{"formula": "lanthanum scandate", "sg": "R3c, #161", "xc": "r2SCAN", "remark": "without LO-TO splitting", "highest-frequency Γ mode without LO–TO splitting [1/cm]": 693}
{"formula": "Cd3HgZn2Te6", "sg": "Cm, #8", "case": "under biaxial strain of +3% in the (100) plane, other dimensions fixed", "xc": "PBEsol", "remark": "without LO-TO splitting", "highest-frequency Γ mode without LO–TO splitting [1/cm]": 161}
{"formula": "BaAuBSe3", "sg": "C2/m", "case": "at 6 GPa", "xc": "HSE06", "remark": "without LO-TO splitting", "highest-frequency Γ mode without LO–TO splitting [1/cm]": 799}
{"formula": "Cu4Si", "sg": "I4/m, #87", "case": "uniaxially strained by +1.5% along [001]", "xc": "r2SCAN", "remark": "without LO-TO splitting", "highest-frequency Γ mode without LO–TO splitting [1/cm]": 282}
{"formula": "Pd3Cu", "sg": "Pm-3m", "xc": "vdW-DF2", "remark": "without LO-TO splitting", "highest-frequency Γ mode without LO–TO splitting [1/cm]": 189}
{"formula": "Zr2AgAl3", "sg": "R-3m, #166", "xc": "HISS", "remark": "without LO-TO splitting", "highest-frequency Γ mode without LO–TO splitting [1/cm]": 461}
{"formula": "Rh5Pt", "sg": "Cmmm", "xc": "PBEsol", "remark": "without LO-TO splitting", "highest-frequency Γ mode without LO–TO splitting [1/cm]": 236}
{"formula": "YZr2N3", "sg": "I4/mmm", "case": "+0.5% biaxial strain in the (001) plane", "xc": "PBEsol", "remark": "without LO-TO splitting", "highest-frequency Γ mode without LO–TO splitting [1/cm]": 515}